cubic YNp3Sb4 in Pm-3m, cubic
functional: HISS
DOS within ~0.4 eV of E_F: 0.105 states/eV per atom
spin polarization around the Fermi energy: 36.83 %
maximum local spin moment: 3.792 μB

tetragonal Sc3Pd2Ni in P4/mmm, tetragonal, point defect Au_{Pd}, substituted fraction x = 1/8
functional: TM
DOS within ~0.4 eV of E_F: 0.704 states/eV per atom

trigonal Ba3YSb2O9 in P-3m1, trigonal, point defect Y_{Ba}^0 (site 1 of 2), 30-atom supercell
functional: MS-PBEl
remark: doubtful: the cell's symmetry or starting geometry may have kept it from a lower structure
DOS within ~0.4 eV of E_F: 0.070 states/eV per atom

tetragonal Ca2Pt3InAl4 in P-4m2, tetragonal, point defect In_{i}^0, 30-atom supercell
functional: r2SCAN+SOC
DOS within ~0.4 eV of E_F: 0.402 states/eV per atom

Cu3Au-type NbIr3, point defect Re_{Nb}, substituted fraction x = 1/8
functional: HSE12s
DOS within ~0.4 eV of E_F: 0.333 states/eV per atom

tetragonal Pd5Ag in P4/mmm, tetragonal
functional: r2SCAN+SOC
DOS within ~0.4 eV of E_F: 1.306 states/eV per atom

tetragonal Ga2Al in P4/mmm, tetragonal
functional: hybrid DFT (HSE06)
DOS within ~0.4 eV of E_F: 0.340 states/eV per atom

Sc8GeAs5 in I-4, P substituting for As (site 1 of 2), 1 in 10
functional: DFT (LDA)
DOS within ~0.4 eV of E_F: 0.870 states/eV per atom

tetragonal BaOsRhP2 in I-4m2, tetragonal
functional: HSEsol
DOS within ~0.4 eV of E_F: 0.296 states/eV per atom

Sc2ZnGa in P4/mmm, Si substituting for Ga, 1 in 8
functional: hybrid DFT (HSE06)
DOS within ~0.4 eV of E_F: 0.440 states/eV per atom

orthorhombic La2Pt3As in Fmmm, orthorhombic
functional: r2SCAN+D3(BJ)-ATM
DOS within ~0.4 eV of E_F: 0.433 states/eV per atom

trigonal Nb4Al2CN in P-3m1, trigonal
functional: DFT-PBEsol
DOS within ~0.4 eV of E_F: 0.412 states/eV per atom

Ca4MgIn3 in R-3m, Hg substituting for In (14-fold site), 1 in 12
functional: DFT (r2SCAN)
DOS within ~0.4 eV of E_F: 0.461 states/eV per atom

trigonal Ga3Al3N4P2 in P3m1, trigonal, point defect V_{N}^0 (site 3 of 4), 36-atom supercell
functional: SG4
DOS within ~0.4 eV of E_F: 0.127 states/eV per atom

trigonal BiCo2F9 in P321, trigonal, point defect Cl_{F} (next to 1 Co), substituted fraction x = 1/27
functional: DFT (r2SCAN)
remark: not the ground state; doubtful: the cells may differ in a second way, such as a distortion that only some of them made, so their differences needn't come from the stated change
DOS within ~0.4 eV of E_F: 0.067 states/eV per atom
spin polarization around the Fermi energy: -76.46 %

CsCl-type FeSi, point defect As_{Si}, substituted fraction x = 1/16
functional: AM05
DOS within ~0.4 eV of E_F: 0.625 states/eV per atom